adsorbate-free α-quartz SiO$_{2}$(0001) terminated by siloxane bridges, etch step (*O)SiF3 + H2O(g) → *OH + SiF3(OH)(g) (H2O breaking the last Si-O back bond; once the site has reacted with 3 HF), cell area 1.44 nm² by r²SCAN+rVV10 (remark: one edge is a state of the slab's back) => calculated band gap of the thin slab before the reaction step, including surface states 6.24 eV, calculated gap between the highest occupied and lowest unoccupied levels of the thin slab at the TS, including surface states 6.11 eV, calculated band gap E$_{g}$ of the thin slab after reaction (surface states included, any gas-phase product removed) 6.07 eV
Si$_{0.5}$Ge$_{0.5}$(100)-(2×1):H (one H per dimer atom), etch step (*Ge)2(*SiH)Ge• + SF6(g) → (*Ge)2(*SiH)GeF + SF5(g) (the dangling bond taking F from SF6), cell area 1.22 nm² by HSE06-D3(BJ)//r²SCAN+rVV10 (remark: its k-points omit Γ, so the gap may be too wide; one random arrangement of the alloy) => calculated band gap of the thin slab before the reaction step, including surface states 1.24 eV, HOMO level of the slab before the etch step (E$_{vac}$ = 0) -5.15 eV, lowest unoccupied orbital energy of the initial slab on the absolute vacuum scale -3.92 eV, calculated gap between the highest occupied and lowest unoccupied levels of the thin slab at the TS, including surface states 1.00 eV, calculated band gap E$_{g}$ of the thin slab after reaction (surface states included, any gas-phase product removed) 2.04 eV, E$_{HOMO}$ − E$_{vac}$ of the slab (after the step, any gaseous product desorbed) -5.60 eV